DFT results

* W$_{15}$Co (#221): PET-OMat-S (machine-learned potential) atomic volume 16 Å³/atom
* SrYCoO$_{4}$ (#65), Amm2 order with 67% unlike pairs: r2SCAN (remark: doubtful: it includes the strain energy of another functional's geometry) total energy with respect to the I4mm-ordered phase 47.73 meV atom⁻¹
* Ga$_{2}$PAs (#156): PBE (remark: without LO-TO splitting) highest optical phonon frequency at Γ 336 cm-1
* NaMgAs (#129), -0.75% biaxial strain in the (001) plane: r2SCAN+rVV10 elastic strain energy -0.904 meV atom⁻¹, mean in-plane stress (negative in compression) -0.415 GPa
* SnSi2O6 (C2), +0.8% biaxial strain in the (001) plane: PBE0@PBE calculated E$_{gap}$ 6.0 eV
* SnGeSi$_{2}$O$_{8}$ (#5): PBEsol formation energy from the elements -2.1 eV per atom
* Nb$_{5}$C$_{2}$N$_{3}$ (#71): PET-OMAD-S (machine-learned potential) atomic volume 11 Å³/atom
* AlAs (Fm-3m), on the lattice of AlP: WC density of states within about 0.2 eV of the Fermi energy 0.320 states/eV per atom, mean Fermi speed 7.751 10⁵ m/s
* LiAg$_{2}$Al (#225): PET-MAD-S 1.6 (machine-learned potential) frequency of the lowest Γ-point optical mode (negative values denote imaginary frequencies) 103.9 cm-1
* hexagonal Y$_{2}$O$_{3}$ (#164), at 5 GPa: PBE calculated E$_{g}$ (direct) 4.631 eV [measured: Y2O3 (Ia-3) at ambient pressure: band gap 5.6 eV (approximate value)]
* Na3Bi2 (C2/c), +2.4% uniaxial strain along [100]: PBEsol lattice parameter a 8.695 Å, lattice constant b 8.780 Å, lattice parameter c 8.096 Å, mass density 5.366 g/cm³, average nearest-neighbor distance ⟨d$_{NN}$⟩ 3.188 Å, distance from sodium to the closest atom in its first coordination shell 3.231 Å
* HfNb4C2N3 (R3m): PBE density of states within about 0.2 eV of the Fermi energy 0.324 states/eV per atom
* GaAl$_{2}$B$_{3}$As$_{6}$ (#156): PBEsol bulk elastic modulus 91 GPa
* BiCl$_{3}$, sheet, -1.2% biaxial strain in its plane: PBEsol CBM depth below vacuum 4.3 eV
* Sr$_{4}$Bi$_{2}$PN (#38): r2SCAN+SOC (remark: doubtful: it includes the strain energy of another functional's geometry) formation energy from the elements -0.8 eV per atom
* Li2RhAl (F-43m): r2SCAN density of states within about 0.2 eV of the Fermi energy 0.315 states/eV per atom, mean Fermi speed 8.272 10⁵ m/s
* K$_{3}$Cl$_{2}$Br (#139), +3% uniaxial strain along [110]: PET-OMAD-S (machine-learned potential) (remark: without LO-TO splitting) highest optical phonon frequency at Γ 145 cm-1
* HfZr3O8 (P-42m), -2% biaxial strain in the (110) plane: PBEsol (remark: without LO-TO splitting) highest optical phonon frequency at Γ 719 cm-1
* LaPd$_{2}$P$_{2}$ (#139): PBEsol formation energy from the elements -1.1 eV per atom
* ScTaInAs (Pmmn): PBEsol atomic volume 20 Å³/atom
* Ag$_{3}$CuAu$_{8}$ (#21): r2SCAN (remark: doubtful) density of states within about 0.4 eV of the Fermi energy 0.258 states/eV per atom
* ZrNbMoN3 (P21/m), -1% uniaxial strain along [001]: PBEsol density of states within about 0.4 eV of the Fermi energy 0.209 states/eV per atom, elastic strain energy 1.648 meV atom⁻¹, tension-positive uniaxial stress -4.816 GPa
* cuprite-structure Ag$_{2}$O: LDA frequency of the lowest Γ-point optical mode (negative values denote imaginary frequencies) 40.21 cm-1
* MgZn2Te3 (P3m1), +0.8% biaxial strain in the (11-20) plane: r2SCAN atomic volume 31 Å³/atom